{"formula": "Ti8PdAu3", "sg": "P4/mmm, no. 123", "xc": "r2SCAN meta-GGA", "field gradient Vzz (Pd) [×10²¹ V/m²]": -6.63, "field gradient's asymmetry (Pd)": 0.00, "quadrupole coupling size (Pd) [MHz]": 106, "highest NQR line (Pd) [MHz]": 31.7}
{"formula": "Hf3Zr3FeAl2", "sg": "P-62m, no. 189", "xc": "r2SCAN meta-GGA", "field gradient Vzz (Hf) [×10²¹ V/m²]": -22.1, "field gradient's asymmetry (Hf)": 0.39, "quadrupole coupling size (Hf) [MHz]": 1800, "highest NQR line (Hf) [MHz]": 380, "field gradient Vzz (Zr) [×10²¹ V/m²]": 2.09, "field gradient's asymmetry (Zr)": 0.26}
{"formula": "Hf2Pt3Zn", "sg": "P4mm, no. 99", "xc": "r2SCAN meta-GGA", "field gradient Vzz (Zn) [×10²¹ V/m²]": -2.35, "field gradient's asymmetry (Zn)": 0.00, "quadrupole coupling size (Zn) [MHz]": 6.92, "highest NQR line (Zn) [MHz]": 2.08}
{"formula": "Cs4PbMg3F12", "sg": "R-3m, no. 166", "xc": "r2SCAN meta-GGA", "field gradient Vzz (Pb) [×10²¹ V/m²]": 1.22, "field gradient's asymmetry (Pb)": 0.00}